Computed values

harmonic transition-state theory on rev-vdW-DF2 run on CH₃C(O)₂CHC(CH₃)O(ads) → CH₃C(O)₂CHC(CH₂)O(ads) + H(ads) on the Rh(100) surface (remark: this method missed its lab check on barriers) finished: log10 kf(200 °C) in s⁻¹ = 11.6, log10 kf(300 °C) in s⁻¹ = 11.7, log10 kf(400 °C) in s⁻¹ = 11.8, log10(k_rev/s⁻¹) at 300 °C, per site at unit coverages = 6.6
DD-r2SCAN run on C (carbon) in Fd-3m, pair made of magnesium at a substitutional site and germanium at a substitutional site (Mg_C–Ge_C), lowest formation energy configuration for each q finished: V_rel (q = -1, EF = VBM) = 19.0 Å3, trace of the relaxation volume tensor for q = -1, EF at the CBM = 18.1 Å3, lower bound over defect orientations of the formation energy change per unit tensile biaxial strain in the (001) plane, charge -1, Fermi level at VBM = -1033 meV/%, biaxial strain coefficient of the defect formation energy ((001) plane, tensile positive), highest value over all orientations, charge state -1, Fermi energy at the valence-band edge = -908 meV/%, strain sensitivity of the defect formation energy under [110] uniaxial tensile stress, signed minimum over orientations (q = -1, Fermi level at VBM) = -577 meV/%, max ∂E_form/∂ε for [110] uniaxial stress, tension positive, maximum taken over orientations, charge state q = -1, εF = VBM = -323 meV/%
LAK on r2SCAN geometries run on amorphous InGaZnO_x (In/Ga/Zn molar ratio 3/2/1), O atom (neighbours Ga at 1.82 Å (which has 4 O), In at 2.11 Å (5 O), In at 2.12 Å (6 O); 2.75 Å from the defect) at an O vacancy (charge +2; the missing O was bonded to 1 In and 2 Ga; nearest metals In at 2.2 Å, Ga at 2.4 Å, Ga at 3.2 Å, In at 3.7 Å and Ga at 3.8 Å) (remark: such values missed their lab check; a learned potential made the glass; the sign means little, as η is near 1) finished: oxygen-17 quadrupolar coupling C_Q = -3.24 MHz, EFG tensor asymmetry = 0.86
one-shot HSE06 on r2SCAN+rVV10 orbitals and geometries run on a free-standing (100) film of 6 cation layers cut from polar orthorhombic (Pca21) ZrO2, polar axis c, 1×2 cell, bare, doped with 1 Y for Zr and 1 interstitial H per 51 Å² cell, dopants in the middle layers (remark: not checked against measurements; the doped film is only metastable) finished: solution energy, taking up bixbyite Y₂O₃ and H₂O and giving off monoclinic ZrO₂ = 0.384 eV per Y
harmonic transition-state theory on optB88-vdW//rev-vdW-DF2 run on the reaction CH3CH2I* → CH3CHI* + H* on Mo(110) precovered with 10.7 F per nm², 1.12 nm² cell (remark: the same calculation in rev-vdW-DF2 missed its lab check on clean surfaces' barriers; the layer rearranges into a higher form than its reference, and a lower one may exist; an adsorbed state may be short-lived; the layer has a lower arrangement that the search missed) finished: log10(k_rev/s⁻¹) at 300 °C, per site at unit coverages = 3.8
r2SCAN+rVV10 on rescaled r2SCAN geometries run on Ti₃SiC₂ (titanium silicon carbide) in P6₃/mmc, one H atom captured by the Ti monovacancy, lowest-energy Ti site (remark: not checked against measurements; the lone vacancy reconstructs, with one Si atom moved from its own site to a site of Ti) finished: common logarithm of the vacancy content per matrix atom that puts half of the H in H–vacancy complexes at 100 °C = -17.7, common logarithm of the vacancy content per matrix atom that puts half of the H in H–vacancy complexes at 400 °C = -9.8, common logarithm of the vacancy content per matrix atom that puts half of the H in H–vacancy complexes at 800 °C = -6.1
LC-ωPBE-D3(BJ)/SMD//B3LYP-D4 run on OH⁻-induced Ge–Ge cleavage of Ge(GeH₃)(OH)₂-GeH₃ in water (cluster model for Ge), without additional explicit water molecules, etchant 1 mol L⁻¹, associative route (remark: this method missed its lab check; with so few waters the barrier may be far off; ωB97M-V's barriers for Ge and SiGe are far above those from measured etch rates) finished: Gibbs free energy of activation ΔG‡ at 25 °C for the greatest climb from the reactants or any previously reached minimum = 55.0 kJ mol⁻¹, log10(k_Eyring/s⁻¹) per bond at 25 °C with 1 mol/L etchant = 3.2
HSE06 on r2SCAN geometries run on Si in Fd-3m, interstitial Ge at the perfect 60° dislocation, Burgers vector 1/2⟨110⟩, line along ⟨110⟩, glide plane (111), core structure: glide set, with a 5/7 ring and its core atoms paired along the line, one defect per 15.4 Å of line (remark: the same calculation in r2SCAN missed its lab check) finished: binding energy to the dislocation (positive = attractive) for a mid-gap Fermi level, charge state 0 at the core and +2 in the bulk = 2.33 eV, defect–dislocation interaction energy at defect charge q = 0, with attraction counted as positive = 2.43 eV
r²SCAN run on AlN in the P63mc structure containing 6.7×10²⁰ oxygen impurities per cubic centimeter on 1.39% of the nitrogen lattice positions, periodic arrangement of neutral dopant atoms, cell size and shape as in the undoped r2SCAN bulk (remark: not checked against measurements) finished: (EF − E_CBM)_SOC − (EF − E_CBM)_noSOC for the rigid-band pristine host with the same number of electrons = 0.000 eV
r2SCAN on HSE06 geometries run on alpha-alumina, pair made of zirconium on the aluminum site and carbon on the aluminum site (Zr_Al–C_Al), charge -1, spin 1/2, about C1 symmetry, nucleus: O with 3 Al at 1.77 to 1.88 Å, 2.45 Å from the atom with the most spin (remark: this charge is never the stable one) finished: ¹⁷O quadrupole coupling constant = 3.13 MHz, site spin magnetisation (Voronoi-cell integration) = 0.030 electrons
HSE06 run on beta-gallium oxide, selenium on the oxygen site (Se_O), 4-fold Ga-coordinated O site, mean distance 2.01 Å, total magnetic moment 1 μB for q = +5 and 0 μB for q = +4 (remark: it has rearranged away from the named sites; one charge is never the lowest (negative U); an unsure charge correction; such values missed their lab check) finished: PL FWHM (0 K, electron capture, initial charge +5) = 0.59 eV
r2SCAN+rVV10 run on amorphous HfO₂ with 6.7 × 10¹⁴ OH groups/cm², reaction O-Zr(C5H5)(NMe2)2* + H2O → O-Zr(C5H5)(NMe2)(OH)* + HNMe2 (co-reactant's ligand exchange; following O-H* + ZrCp(NMe2)3 → O-Zr(C5H5)(NMe2)2* + HNMe2; the grafted Zr is bonded to one O and one OH of the surface), lateral cell size 1.19 nm² (remark: this method missed its lab check on barriers; one patch of a glass that a learned potential made) finished: intrinsic activation energy (adsorbed state to transition state) = 0.57 eV, transition state energy ETS referenced to the non-interacting reactants = -0.35 eV, reverse barrier from an intermediate = 0.80 eV, overall barrier Eb (biggest climb from any state to a downstream state, up to and including desorption) = 0.71 eV
PBEsol run on β-Si₃N₄(0001) with 6.0 OH/nm² and 6.0 NH/nm², band of the symmetric Hf-Cl stretch of Cl bonded to Hf (one mode per cell) at the reacting site after the step O-H* + HfCl4 → O-HfCl3* + HCl, A_cell = 1.5 nm² (remark: not checked against measurements; the product may have lower forms; less sure, as it couples to atoms that were held; rough, from few k-points) finished: sum of the two in-plane components of the infrared intensity per cell = 41 km/mol
r2SCAN on HSE06 geometries run on wurtzite aluminum nitride, pair made of carbon on the nitrogen site and carbon on the nitrogen site (C_N–C_N), charge +1, spin 1/2, about Cs symmetry, nucleus: Al with 3 N at 1.89 Å and 2 C at 1.94 to 2.30 Å, 1.94 Å from the atom with the most spin (remark: this charge is never the stable one; the isotropic part lacks core polarization) finished: ²⁷Al isotropic hyperfine coupling constant = -9.62 MHz, b(²⁷Al) = (A∥ − A_iso)/2 = -0.60 MHz
HSE06 run on missing oxygen atom with 2 added hydrogen atoms near the interface of o-Hf₀.₅Zr₀.₅O₂(100) on a-SiO₂, at a depth of 0.6 Å in amorphous SiO₂ from interface 1 (remark: one site in one model; the passivant doesn't stay bonded at the defect; includes a wider rearrangement of the stack; this method missed its lab check) finished: E(+4/+2) − Ev, orthorhombic Hf₀.₅Zr₀.₅O₂ = 3.13 eV
LAK on r2SCAN geometries run on amorphous In-Ga-Zn oxide (In:Ga:Zn = 1:1:4), Zn atom (bonded to 4 O at 1.91 to 2.09 Å) (the lower in coupling of 2 such), defect-free, quenched sample 6 (remark: such values missed their lab check; a learned potential made the glass) finished: ⁶⁷Zn quadrupole coupling C_Q (eQV_zz/h) = 23.3 MHz
r2SCAN ΔSCF run on amorphous InGaZnO_x (In/Ga/Zn molar ratio 1/2/1), In atom (with a share of the trapped electrons; neighbours O at 2.10, 2.12, 2.26 and 2.57 Å; nearest metal Ga at 2.72 Å; 1.48 Å from the defect) at an O vacancy with one H 3.3 Å away (charge -1; as H on metal; the missing O was bonded to 2 Ga and 1 Zn; the metals nearest to the vacant site are In at 1.5 Å, Ga at 1.8 Å, Zn at 2.1 Å, In at 3.2 Å and Ga at 3.3 Å) (remark: not checked against measurements; a learned potential made the glass; metals trap two of the electrons, and in HSE06 such forms are almost never as stable as charge +1; without the cell's charged background, about 0.2 eV higher per unit of positive charge) finished: In 3d binding energy relative to the average for indium in the defect-free film = -0.55 eV
RPBE//r2SCAN+rVV10 run on clean Si(001)-2×1, neutral C atom on Si's site, 2.36 nm² cell (remark: r2SCAN+rVV10 missed its lab check) finished: energy change on moving the atom from the ninth to the second layer = -0.26 eV
r2SCAN on r2SCAN+rVV10 geometries run on uncovered (110) face of tungsten, surface W atom (bonded to 10 W, and to Cl of the adsorbate; 0.1 Å above the adsorbate-free surface's top heavy atom; one of 4 alike) beside intact adsorbed TaCl5, at a coverage of 0.88/nm² (remark: partly dissociated, with a bond stretched by over 18%; at best metastable, as a reacted form is lower) finished: ground-state q_Bader(W) = 0.14 e, final-state partial charge on W from Bader analysis, including the charge of the core hole = -0.42 e
HSE06 run on cubic cadmium telluride, zirconium on the cadmium site (Zr_Cd), total spin moment of 0 μB in the +2 charge state and 1 μB in the +1 charge state finished: double donor level (+1/+2) above Ev = 0.85 eV, double donor level (+1/+2) below Ec = 0.66 eV
r2SCAN ΔSCF on r2SCAN+rVV10 geometries run on uncovered (111) face of nickel, surface Ni atom (bonded to H and 9 Ni; level with the adsorbate-free surface's top heavy atom; one of 2 alike) beside the adsorbed product of the step SiH4 → SiH3* + H*, at a coverage of 1.20/nm² (remark: its lab check passed, but had no case like this; its calibration, in a metal, may not carry over; the product may have lower forms; about the mean of a spin-split line) finished: Ni 2p3/2 BE (vs. EF, one-point calibration to experiment) = 851.92 eV
ωB97X-D3(BJ) run on the gas-phase protolysis BCl2NH2 + NH3 → BCl(NH2)2 + HCl finished: activation entropy at 298 K and 1 bar relative to the separated reactants on the singlet surface = -142.2 J/(mol K), ZPVE term in the enthalpy barrier for the singlet channel with respect to infinitely separated reactants = 6.3 kJ mol⁻¹
HSE06 run on diamond-cubic germanium, pair made of carbon at a substitutional site and bismuth at a substitutional site (C_Ge–Bi_Ge), approximately trigonal (C_3v) centre, charge q = 0, spin state S = 1/2, lattice constants from experiment finished: total spin population on the Bi atoms = 0.06 electrons, total spin population on the C atoms = 0.37 electrons, total spin population on the Ge atoms = 0.57 electrons
HSE06 run on c-indium oxide, pair made of the indium vacancy and gallium on the indium site (V_In–Ga_In), In sites: CN = 6 to O, d_avg = 2.19 Å, and CN = 6 to O, d_avg = 2.19 Å, M = 0 μB (q = -1), 1 μB (q = -2), metastable at q = -1 (remark: a lower electronic state was found; one charge is never the lowest (negative U); one vibration describes it poorly; from an extrapolated curve; such values missed their lab check) finished: Huang–Rhys factor in charge state -2, starting from the geometry of charge state -1 = 130
HSE06 run on rutile (titanium dioxide), platinum on the titanium site (Pt_Ti), charge +2, spin 1, about C1 symmetry, nucleus: O with 3 Ti at 1.91 to 2.00 Å, 2.76 Å from the atom with the most spin finished: PAW-sphere p spin population of the atom = 0.020 electrons
HSE06 on r2SCAN geometries run on amorphous oxide of In and Zn in the atomic ratio 5:1, O atom (bonded to 3 In; to 4 In without the defect; 2.58 Å from the defect) at an O vacancy holding one H (charge +1; as H on metal; the missing O was bonded to 2 In and 1 Zn; nearest metals Zn at 1.9 Å, In at 2.2 Å, In at 2.6 Å, Zn at 2.7 Å and In at 3.3 Å) (remark: such values missed their lab check; a learned potential made the glass; includes a lasting rearrangement of the glass) finished: oxygen-17 quadrupolar coupling C_Q = 5.72 MHz
rev-vdW-DF2 run on the reaction TaCp2(NH)* → TaCp2* + NH* on N-terminated ε-TaN(10-11) finished: stretched Ta-N bond length in the TS geometry (bond breaking) = 3.05 Å, TS imaginary mode frequency with a frozen slab (absolute value) = 172 1/cm, transition-state net Bader charge of the adsorbate = -1.05 e, change in forward activation energy on including zero-point energy = -0.03 eV
r²SCAN run on polar orthorhombic (space group No. 29) ZrO₂ co-substituted with Y (3.12% of cation sites) and Gd (3.12% of cation sites) plus compensating O-site vacancies (1.56% of O sites), mechanically free, single SQS configuration Zr₃₀YGdO₆₃, uniform polarization flip, spacer layers turn polar and polar layers turn into spacers (remark: not checked against measurements) finished: barrier height for polarization switching = 32.4 meV per formula unit, total energy change on polarization reversal with the dopant configuration frozen = 15.5 meV per formula unit, switched charge density along c divided by two (Ps) = 45.3 μC/cm²
PBEsol + non-self-consistent spin-orbit coupling on rescaled r2SCAN geometries run on TaSi₂ (tantalum disilicide) in P6₂22, isolated [10-10] nanowire with a diameter of 0.82 nm, made, 30-atom Ta₁₀Si₂₀ repeat unit finished: electronic density of states at the Fermi energy, N(EF) = 0.592 states/(eV atom)
HSE06 on r2SCAN+rVV10 geometries run on wurtzite AlN with Li on 8.33% of the cation sites and P on 8.33% of the cation sites, stress-free, one quasi-random Al40Li4P4N48 cell, uniform polarization reversal through the layered hexagonal structure (remark: not checked against measurements) finished: barrier height for polarization switching = 157.7 meV per formula unit
r²SCAN run on ScAl in Pm-3m, free-standing 2.87 nm thick (100) film, 17 atomic layers, both faces Al-terminated (remark: this method missed its lab check on elements' work functions) finished: work function = 3.84 eV
r2SCAN-D4/SMD//B3LYP-D4 run on neutral hydrolysis of the Sn–N bond of SnF₃-NHSn(OH)₃ (a model cluster for the oxidized tin nitride surface) in water, pure-water hydrolysis, 3 explicit water molecules added (remark: this method missed its lab check; includes the metal's uptake of water; the metal may hold too few waters; forms with a further bridge, which can be much lower, were left out) finished: Gibbs free energy of the reactant complex relative to the separated reactants at 25 °C = -201.7 kJ mol⁻¹, G(TS) − ΣG(isolated reactants) for Sn–N bond cleavage at 25 °C = -111.7 kJ mol⁻¹, ΔG of the product complex vs. separated reactants (25 °C) = -201.0 kJ mol⁻¹